Calculated properties

[GGA-PBE] SiC (P3m1): density of states within about 0.4 eV of the Fermi energy = 0.110 states/eV per atom
[GGA-PBE] WHfN2 (No. 164), -0.5% biaxial strain parallel to (10-10): calculated band gap = 0.00 eV
[MACE-MPA-0 (machine-learned potential)] Ni2PtFe (No. 65) (remark: without LO-TO splitting): highest phonon wavenumber at q = 0 (without LO–TO splitting) = 259 cm⁻¹
[r2SCAN meta-GGA] fluorite-type LaH2 (remark: doubtful): lowest zone-center optical phonon frequency (negative if imaginary) = 807.5 cm⁻¹
[GGA-PBEsol] ordered In0.25Ga0.75As0.75Sb0.25 (No. 8), +4.5% [001] uniaxial strain, lateral dimensions fixed: strain energy = 16.28 meV/atom, uniaxial tensile stress (negative in compression) = 4.436 GPa
[r2SCAN meta-GGA] B2 AlRu (No. 221) (remark: without LO-TO splitting): highest phonon wavenumber at q = 0 (without LO–TO splitting) = 325 cm⁻¹
[r2SCAN meta-GGA] Ti2BiNaO6 (No. 146), uniaxial strain ε = -0.8% along [0001]: mean atomic volume = 11.7 Å3/atom
[GGA-PBEsol] A15 PbV3: density of states within about 0.2 eV of the Fermi energy = 1.363 states/eV per atom